First-principles data

When acetic acid adsorbed on fluorinated α-Al2O3(0001), with 5.1 terminal F and 5.1 bridging F per nm² (0.73 intact molecules per nm²) is calculated with r2SCAN+rVV10 (remark: not checked against measurements; a bond of the surface opens), the adsorption energy (negative if bound) is -1.93 eV.

When decohesion between adjacent (111) planes in AlN (space group #216) (cleavage between adjacent Al and N planes spaced 1.89 Å apart) is calculated with r2SCAN (remark: not checked against measurements; may depend on the slab's thickness), the relaxed W$_{sep}$ (1×1 cell, total for the two surfaces) is 7.56 J/m², the unrelaxed work of separation (both surfaces combined) is 8.28 J/m² and the unrelaxed cleavage energy per broken bond is 4.27 eV.

We ran r2SCAN on beryllium solute at the Σ3[1$\bar{1}$0](111) symmetrical tilt grain boundary in body-centered cubic molybdenum (solute on the Mo site 2.9 Å away from the interface plane, boundary area of 0.69 nm² per solute atom) (remark: this method missed its lab check) and found that its segregation energy from substitutional solution in bulk molybdenum (negative when the solute is bound) is 0.17 eV.

When an In atom (bonded to 6 O at 2.10 to 2.30 Å) in amorphous 2:3:1 indium-gallium-zinc oxide (undefected host, quenched structure no. 8) is calculated with r2SCAN with semicore states (remark: such values missed their lab check, which had only other elements; a learned potential made the glass), the ¹¹⁵In C_Q is -157 MHz.